crystal	system	method	remark	SAM thickness (uncoated surface's top atom to molecules' top atom, H atoms excluded) [Å]
bare Rh(111)	ordered monolayer of the phosphonic acid C2H7O3P (R-PO(OH)2 → RPO3H* + ½ H2, R = ethyl), 3.22 molecules per nm², 1 per cell	rev-vdW-DF2	this kind of calculation missed its lab check	4.5
bare wurtzite ZnO(10-10)	ordered monolayer of the phosphonic acid C10H6F17O3P (R-PO(OH)2 → RPO3H* + H*, R = 1H,1H,2H,2H-perfluorodecyl, H* on a surface anion), 1.99 molecules per nm², 1 per cell	rev-vdW-DF2	this kind of calculation missed its lab check	10.6
bare Nb(110)	ordered monolayer of the thiol C8H18S (R-SH → RS* + ½ H2, R = octyl), 3.72 molecules per nm², 2 per cell	rev-vdW-DF2	this kind of calculation missed its lab check	9.3
clean W(110)	ordered monolayer of the carboxylic acid C12H25NO2 (R-COOH → RCOO* + ½ H2, R = 11-aminoundecyl), 3.54 molecules per nm², 1 per cell	rev-vdW-DF2	this kind of calculation missed its lab check; a carboxylate has bent over, and binds through its carbon too	11.4
bare Pt(111)	ordered monolayer of the carboxylic acid C8H8O2 (R-COOH → RCOO* + ½ H2, R = benzyl), 4.28 molecules per nm², 2 per cell	rev-vdW-DF2	this kind of calculation missed its lab check	6.8
pristine TiN(100)	ordered monolayer of the carboxylic acid C7HF5O2 (R-COOH → RCOO* + ½ H2, R = pentafluorophenyl), 3.74 molecules per nm², 2 per cell	rev-vdW-DF2	this kind of calculation missed its lab check	8.0
pristine (0001) surface of hexagonal La2O3	ordered monolayer of the alcohol C8H18O (R-OH → RO* + H*, R = octyl, H* on a surface anion), 2.99 molecules per nm², 2 per cell	rev-vdW-DF2	this kind of calculation missed its lab check; includes a rearrangement of the surface	6.8
clean Cu(110)	ordered monolayer of the carboxylic acid C19H38O2 (R-COOH → RCOO* + ½ H2, R = octadecyl), 3.72 molecules per nm², 1 per cell	rev-vdW-DF2	this kind of calculation missed its lab check	18.1
hydroxylated m-ZrO2 (-111) facet with 4.5 bridging OH groups per nm²	ordered monolayer of the silanetriol C6H8O3Si (O-H* + R-Si(OH)3 → O-Si(OH)2R* + H2O, R = phenyl), 4.51 molecules per nm², 2 per cell	rev-vdW-DF2	this kind of calculation missed its lab check; the silanes aren't cross-linked; includes a rearrangement of the surface	5.6
bare WC(0001), ending in W	ordered monolayer of the carboxylic acid C9H18O2 (R-COOH → RCOO* + ½ H2, R = octyl), 5.47 molecules per nm², 2 per cell	rev-vdW-DF2	this kind of calculation missed its lab check	11.6
bare tetragonal SrTiO3(001), TiO2-ended	ordered monolayer of the carboxylic acid C11H5F17O2 (R-COOH → RCOO* + H*, R = 1H,1H,2H,2H-perfluorodecyl, H* on a surface anion), 1.65 molecules per nm², 1 per cell	rev-vdW-DF2	this kind of calculation missed its lab check	8.5
clean Ir(111)	ordered monolayer of the phosphonic acid C6H2F5O3P (R-PO(OH)2 → RPO3H* + ½ H2, R = pentafluorophenyl), 3.93 molecules per nm², 2 per cell	rev-vdW-DF2	this kind of calculation missed its lab check	8.6
clean rutile SnO2(110)	ordered monolayer of the carboxylic acid C7H6O2 (R-COOH → RCOO* + H*, R = phenyl, H* on a surface anion), 4.66 molecules per nm², 2 per cell	rev-vdW-DF2	this kind of calculation missed its lab check; sensitive to the slab's thickness	5.4
bare NiAl(110)	ordered monolayer of the carboxylic acid C12H24O3 (R-COOH → RCOO* + ½ H2, R = 11-hydroxyundecyl), 3.46 molecules per nm², 2 per cell	rev-vdW-DF2	this kind of calculation missed its lab check	12.1
clean α-Al2O3(0001) surface	ordered monolayer of the thiol C18H38S (R-SH → RS* + H*, R = octadecyl, H* on a surface anion), 3.41 molecules per nm², 2 per cell	rev-vdW-DF2	this kind of calculation missed its lab check	16.2
bare CoSi2(111), ending in a Si-Co-Si trilayer	ordered monolayer of the amine C12H27N (R-NH2 → RNH2*, R = dodecyl), 4.1 molecules per nm², 2 per cell	rev-vdW-DF2	this kind of calculation missed its lab check; not every molecule is bonded to the surface	13.7
bare Ag(111)	ordered monolayer of the phosphonic acid C11H23O3P (R-PO(OH)2 → RPO3H* + ½ H2, R = undec-10-enyl), 4.63 molecules per nm², 1 per cell	rev-vdW-DF2	this kind of calculation missed its lab check	14.4
bare Al(111)	ordered monolayer of the phosphonic acid C11H25O3P (R-PO(OH)2 → RPO3H* + ½ H2, R = undecyl), 3.63 molecules per nm², 1 per cell	rev-vdW-DF2	this kind of calculation missed its lab check	12.7
bare β-Mo2N(001)	ordered monolayer of the carboxylic acid C13H26O2 (R-COOH → RCOO* + ½ H2, R = dodecyl), 3.69 molecules per nm², 2 per cell	rev-vdW-DF2	this kind of calculation missed its lab check; r2SCAN+rVV10's magnetism here may be an artefact	12.9
clean rutile TiO2(110)	ordered monolayer of the thiol C11H24S (R-SH → RS* + H*, R = undecyl, H* on a surface anion), 2.61 molecules per nm², 1 per cell	rev-vdW-DF2	this kind of calculation missed its lab check; sensitive to the slab's thickness	7.8
bare Ta(110)	ordered monolayer of C6H6O (R-OH → RO* + ½ H2, R = phenyl), 4.35 molecules per nm², 2 per cell	rev-vdW-DF2	this kind of calculation missed its lab check; a ring has leant over, and binds through its carbons	4.1
bare RuAl(110)	ordered monolayer of the phosphonic acid C6H2F5O3P (R-PO(OH)2 → RPO3H* + ½ H2, R = pentafluorophenyl), 3.19 molecules per nm², 2 per cell	rev-vdW-DF2	this kind of calculation missed its lab check; r2SCAN+rVV10's magnetism here may be an artefact	7.7
bare GaN(10-10)	ordered monolayer of the phosphonic acid C11H23O3P (R-PO(OH)2 → RPO3H* + H*, R = undec-10-enyl, H* on a surface anion), 4.06 molecules per nm², 2 per cell	rev-vdW-DF2	this kind of calculation missed its lab check; protons moved, so the layer isn't quite the equation's product	13.3
clean Mo(110)	ordered monolayer of the phosphonic acid C6H2F5O3P (R-PO(OH)2 → RPO3H* + ½ H2, R = pentafluorophenyl), 2.86 molecules per nm², 1 per cell	rev-vdW-DF2	this kind of calculation missed its lab check	7.3
pristine RuO2(110)	ordered monolayer of the amine C8H19N (R-NH2 → RNH2*, R = octyl), 2.55 molecules per nm², 1 per cell	rev-vdW-DF2	this kind of calculation missed its lab check; r2SCAN+rVV10's magnetism here may be an artefact; without spin, though the layer may be magnetic	5.3
bare monoclinic HfO2(001) substrate	ordered monolayer of the thiol C6H5F9S (R-SH → RS* + H*, R = 1H,1H,2H,2H-perfluorohexyl, H* on a surface anion), 1.9 molecules per nm², 1 per cell	rev-vdW-DF2	this kind of calculation missed its lab check; includes a rearrangement of the surface	5.2
clean β-Ga2O3 (010) surface	ordered monolayer of the alcohol C8H18O (R-OH → RO* + H*, R = octyl, H* on a surface anion), 2.91 molecules per nm², 2 per cell	rev-vdW-DF2	this kind of calculation missed its lab check; includes a rearrangement of the surface	6.7
clean Ni(111)	ordered monolayer of the phosphonic acid C11H23O3P (R-PO(OH)2 → RPO3H* + ½ H2, R = undec-10-enyl), 3.85 molecules per nm², 1 per cell	rev-vdW-DF2	this kind of calculation missed its lab check	12.5
pristine MgO(100)	ordered monolayer of the sulfonic acid C4H10O3S (R-SO3H → RSO3* + H*, R = butyl, H* on a surface anion), 4.55 molecules per nm², 2 per cell	rev-vdW-DF2	this kind of calculation missed its lab check	7.2